First-principles data

alpha-cristobalite SiO$_{2}$ (101) surface carrying 4.9 × 10¹⁴ single silanols/cm², band of the O-H stretch of weakly hydrogen-bonded OH bonded to Si (one mode per cell) at the reacting site before the step Hf-O-H* + ZnEt2 → Hf-O-ZnEt* + C2H6 (earlier: HfCl4 binds at O-H and loses Cl as HCl, then H2O replaces the grafted group's Cl with OH, releasing HCl (three times)), 1.6 nm² supercell | rev-vdW-DF2 (remark: such values missed their lab check in r2SCAN+rVV10) | harmonic wavenumber: 3637 1/cm